DFT results

A (100) film of Zr4PtCu (about 10 Å thick, with Hf for the outermost Zr) was studied in DFT (PBEsol), where its calculated band gap equals 0.0 eV. Within r2SCAN+D3(BJ), a two-dimensional structure of Mo2TiS3Se3 (Cm) (2 layers) is found to have a cleavage energy of 0.5 J/m². Bi2RuLiO6 (P21/c) was studied in r2SCAN meta-GGA (remark: not the ground state), where its largest spin moment on one atom equals 1.692 μB. Within HSE06 hybrid DFT, a neutral Ge interstitial in Fr2GeP2 (Ibam) (30-atom cell) is found to have a calculated widest gap near the Fermi level of 1.294 eV and a calculated gap between filled and empty levels of 1.294 eV.